Computed values

SOGGA predicts that a neutral cobalt-on-zinc antisite defect ($\mathrm{Co_{Zn}}$) in ZnCoY$_{2}$ (space group P4/mmm) (supercell of 32 atoms) has an electronic density of states near the Fermi level (within about 0.4 eV) of 0.810 states/eV per atom, a spin polarization ratio near the Fermi energy of -10.49 %, a net spin magnetisation per cell of 4.566 Bohr magnetons and a maximum spin magnetic moment on a single atom of 0.906 Bohr magnetons.
hybrid DFT (HSE06) predicts that an iridium atom occupying a rhodium lattice site ($\mathrm{Ir_{Rh}}$) in Ga$_{2}$RhLi (space group Fm-3m) (1-in-8 replacement) has an electronic density of states near the Fermi level (within about 0.4 eV) of 0.305 states/eV per atom.
r²SCAN+SOC predicts that Ga$_{3}$AuSc$_{4}$ (space group Pmm2) has an electronic density of states near the Fermi level (within about 0.4 eV) of 0.724 states/eV per atom.
DFT (PBEsol) predicts that ZnMn$_{2}$C (space group R-3m) has an electronic density of states near the Fermi level (within about 0.4 eV) of 0.698 states/eV per atom, a spin polarization ratio near the Fermi energy of 4.72 % and a maximum spin magnetic moment on a single atom of 1.833 Bohr magnetons.
vdW-DF-cx gives an indium atom occupying a silicon lattice site ($\mathrm{In_{Si}}$) (site 3 of 5) in Ge$_{2}$Si$_{5}$C (space group P3m1) (1-in-20 replacement) an electronic density of states near the Fermi level (within about 0.4 eV) of 0.133 states/eV per atom.
DFT (PBEsol) gives a copper atom occupying a cobalt lattice site ($\mathrm{Cu_{Co}}$) (site 1 of 4) in Co$_{7}$Ge$_{4}$ (space group P-6m2) (1-in-21 replacement) an electronic density of states near the Fermi level (within about 0.4 eV) of 1.130 states/eV per atom, a spin polarization ratio near the Fermi energy of -26.63 %, a net spin magnetisation per cell of 7.951 Bohr magnetons and a maximum spin magnetic moment on a single atom of 0.962 Bohr magnetons.
r²SCAN+D3(BJ) predicts that O substituting for S (site 1 of 2) in Zr4S2Se5Te (space group P3m1) (1 in 6) (remark: doubtful) has an electronic density of states near the Fermi level (within about 0.4 eV) of 0.167 states/eV per atom.
vdW-DF-cx gives a neutral iron-on-phosphorus antisite defect ($\mathrm{Fe_{P}}$) in Fe$_{2}$YGeP (space group I4mm) (supercell of 25 atoms) an electronic density of states near the Fermi level (within about 0.4 eV) of 0.841 states/eV per atom, a spin polarization ratio near the Fermi energy of -5.73 %, a net spin magnetisation per cell of 4.912 Bohr magnetons and a maximum spin magnetic moment on a single atom of 1.807 Bohr magnetons.
PBEsol+SOC predicts that Au$_{2}$Ni$_{2}$Co$_{2}$Mn$_{2}$N (space group Fmmm) has an electronic density of states near the Fermi level (within about 0.4 eV) of 0.831 states/eV per atom, a maximum spin magnetic moment on a single atom of 3.076 Bohr magnetons and a maximum absolute m$_{orb}$ over all atomic sites of 0.041 Bohr magnetons.
DFT (r2SCAN) predicts that neutral hydrogen in an interstitial position ($\mathrm{H_{i}}$) in Hf$_{4}$BN$_{2}$ (space group Cmcm) (supercell of 42 atoms) (remark: doubtful: the average over energy may be far from the value at the Fermi level itself, and can even change the other way) has an electronic density of states near the Fermi level (within about 0.4 eV) of 0.306 states/eV per atom.
DFT (PBEsol) predicts that GaNi$_{14}$Cr (space group P4/mmm) has an electronic density of states near the Fermi level (within about 0.4 eV) of 1.483 states/eV per atom, a spin polarization ratio near the Fermi energy of -25.72 % and a maximum spin magnetic moment on a single atom of 0.707 Bohr magnetons.
DFT (PBEsol) predicts that a neutral O vacancy (next to 2 Bi) in Ba4ScBi3O12 (space group Im-3m) (40-atom cell) has an electronic density of states near the Fermi level (within about 0.4 eV) of 0.085 states/eV per atom.
DFT (PBEsol) gives a neutral Sc vacancy (13-fold site) in Sc3Co2Ga (space group P4/mmm) (24-atom cell) an electronic density of states near the Fermi level (within about 0.4 eV) of 0.596 states/eV per atom, a spin polarization ratio near the Fermi energy of 5.28 % and a maximum spin magnetic moment on a single atom of 0.436 Bohr magnetons.
WC gives T′-phase CuLa$_{2}$O$_{4}$ (remark: doubtful: the average over energy may be far from the value at the Fermi level itself, and can even change the other way) an electronic density of states near the Fermi level (within about 0.4 eV) of 0.400 states/eV per atom.
r²SCAN+SOC predicts that CoY$_{2}$MgC (space group P4/mmm) has an electronic density of states near the Fermi level (within about 0.4 eV) of 0.553 states/eV per atom.
BEEF-vdW predicts that Ni$_{2}$PdSe$_{2}$ (space group C2/m) has an electronic density of states near the Fermi level (within about 0.4 eV) of 0.763 states/eV per atom.
r²SCAN+rVV10 predicts that a silver atom occupying a platinum lattice site ($\mathrm{Ag_{Pt}}$) in PtTi$_{2}$ZrSi$_{4}$ (space group Pm) (1-in-4 replacement) has an electronic density of states near the Fermi level (within about 0.4 eV) of 0.534 states/eV per atom.
DFT (PBEsol) predicts that a neutral S vacancy (site 2 of 3) in Sc8P3S4 (space group C2/m) (30-atom cell) has an electronic density of states near the Fermi level (within about 0.4 eV) of 0.460 states/eV per atom.
hybrid DFT (HSE06) predicts that a neutral gallium vacancy ($\mathrm{V_{Ga}}$) (5-fold site) in SnGa$_{2}$ZnSr (space group Imm2) (supercell of 25 atoms) has an electronic density of states near the Fermi level (within about 0.4 eV) of 0.247 states/eV per atom.
SG4 gives Nb$_{4}$BaO$_{6}$ (space group P4/mmm) an electronic density of states near the Fermi level (within about 0.4 eV) of 0.268 states/eV per atom.
DFT (LDA) gives neutral oxygen in an interstitial position ($\mathrm{O_{i}}$) in PtCo$_{3}$Sc$_{2}$ (space group R-3m) (supercell of 24 atoms) an electronic density of states near the Fermi level (within about 0.4 eV) of 1.056 states/eV per atom, a spin polarization ratio near the Fermi energy of -23.82 %, a net spin magnetisation per cell of 7.065 Bohr magnetons and a maximum spin magnetic moment on a single atom of 0.697 Bohr magnetons.
DFT (PBEsol) gives a neutral strontium vacancy ($\mathrm{V_{Sr}}$) (next to 3 Ba and 5 Sr) in Sr$_{7}$Ba$_{2}$ (space group P-3m1) (supercell of 36 atoms) an electronic density of states near the Fermi level (within about 0.4 eV) of 1.410 states/eV per atom.
DFT (r2SCAN) predicts that In$_{2}$PdY$_{6}$ (space group P-62m) has an electronic density of states near the Fermi level (within about 0.4 eV) of 1.287 states/eV per atom.
DFT (PBEsol) gives a neutral phosphorus-on-ruthenium antisite defect ($\mathrm{P_{Ru}}$) in RuTaP (space group Pnma) (supercell of 24 atoms) an electronic density of states near the Fermi level (within about 0.4 eV) of 0.464 states/eV per atom.